{"formula": "Sn5BiSe6", "sg": "C2/m", "case": "(010) surface, 6.2 Å film", "xc": "HSE12", "remark": "doubtful: it includes the strain energy of another functional's geometry", "surface energy σ [J/m2]": 0.4}
{"formula": "Fe2CoAuN", "sg": "P4/mmm", "xc": "PBEsol", "remark": "doubtful", "orbital magnetic moment of the most magnetic element [Bohr magnetons]": 0.046}